DFT results

Task: estimate the HSE06 on r²SCAN geometries result for an O atom (bonded to 3 In and 1 Ga; 2.65 Å from the defect) at an O vacancy holding one H (charge +1; as H on metal; the missing O was bonded to 2 In and 1 Zn; nearest metals In at 2.0 Å, In at 2.2 Å, Zn at 2.6 Å, Ga at 3.4 Å and Ga at 3.6 Å) in glassy InGaZnO4 (remark: such values missed their lab check; a learned potential made the glass; includes a lasting rearrangement of the glass).
Answer: nuclear quadrupole coupling constant C_Q of ¹⁷O -2.04 MHz